YScSeS in R3m was studied in r2SCAN, where its interband ε_2 at 3 eV equals 3.4 and its interband ε_2 at 5 eV equals 5.9. Within r2SCAN, Hf2Ir in Fd-3m is found to have a heat of formation of -0.77 eV atom⁻¹. tetragonal Ba2Pt4AuAs3 in P-4m2, No. 115 was studied in r2SCAN, where its interband ε_2 at 0.5 eV equals 42, its interband ε_2 at 0.75 eV equals 30, its interband ε_2 at 1 eV equals 17, its interband ε_2 at 1.25 eV equals 14, its interband ε_2 at 1.5 eV equals 16 and its interband ε_2 at 2 eV equals 16. Within r2SCAN, monoclinic Ra2AlH7 in C2/c, No. 15 is found to have a ⟨V_Bader⟩(Ra) of 31.1 Å^3, a ⟨V_Bader⟩(Al) of 4.5 Å^3 and a ⟨V_Bader⟩(H) of 12.4 Å^3. Within r2SCAN, orthorhombic WCrNiIr in Pmmm, No. 47 is found to have a W 5d orbital occupancy per atom of 4.9, an occupied W 5d band centre relative to E_F of -3.39 eV, a Cr 3d orbital occupancy per atom of 5.1, an occupied Cr 3d band centre relative to E_F of -2.21 eV, a Ni 3d orbital occupancy per atom of 8.7 and an occupied Ni 3d band centre relative to E_F of -2.45 eV. hexagonal Ca2IrAl3 in P6_3/mmc, No. 194 was studied in r2SCAN, where its mean Bader charge on calcium atoms equals 1.30 e, its mean Bader charge on iridium atoms equals -4.01 e and its mean Bader charge on aluminum atoms equals 0.47 e. Within r²SCAN shifted to the HSE06 gap, tetragonal CaAmV2O8 in I-4m2, No. 119 is found to have a computed absorption onset relative to the band gap of 0.02 eV, a direct absorption onset at α = 10 μm⁻¹ of 2.23 eV, a direct absorption coefficient at 589 nm of 0.00 per μm and a η_max of an ideal 0.5 μm thick solar cell (direct transitions only) of 18.2 %. Within r2SCAN, orthorhombic Fe2Ni5Ir in Pbam, No. 55 is found to have an EFG tensor eigenvalue V_zz for Fe of 2.16 ×10²¹ V/m² and a η of the EFG at Fe of 0.03. Within r²SCAN+U, trigonal Rb3BaNi2F9 in P-3m1, No. 164 is found to have a mean Bader charge on rubidium atoms of 0.90 e, a mean Bader charge on barium atoms of 1.69 e, a mean Bader charge on nickel atoms of 1.48 e and a mean Bader charge on fluorine atoms of -0.82 e. rhombohedral Tl2HgPaI6 in R3, No. 146 was studied in HSE06, where its computed band-gap energy equals 3.08 eV. Within r2SCAN, triclinic Fe7Ga12 in P-1, No. 2 is found to have a mean Bader charge on iron atoms of -0.02 e and a mean Bader charge on gallium atoms of 0.01 e. monoclinic Cu5Au6Ga in P2/m, No. 10 was studied in r2SCAN, where its real permittivity ε′ at 633 nm equals -12 and its imaginary dielectric function ε_2(633 nm) equals 7.2. tetragonal LaCoIrSn2 in P4/nmm, No. 129 was studied in r2SCAN, where its plasma frequency ω_p equals 2.34 eV, its root mean square (RMS) electron velocity on the Fermi surface equals 3.00 ×10⁵ m/s, its bulk resistivity × electron mean free path equals 28.8 ×10⁻¹⁶ Ω m², its lowest plasma frequency ω_p equals 1.45 eV, its highest plasma frequency ω_p in any direction equals 2.67 eV and its ρ_0λ along the best axis equals 22.5 ×10⁻¹⁶ Ω m². Within r2SCAN, tetragonal CaPdGa6 in P4/mmm, No. 123 is found to have a cell volume per atom of 18.8 Å³/atom. tetragonal KUSi2O7 in P4/mbm, No. 127 was studied in r²SCAN+U, where its distance to the convex hull equals 0.0 meV atom⁻¹ and its crystallographic density D_x equals 4.22 g/cm^3. Within r²SCAN+rVV10, monoclinic Cs3PrPm2S6 in C2/m, No. 12 is found to have a heat of formation of -2.14 eV atom⁻¹.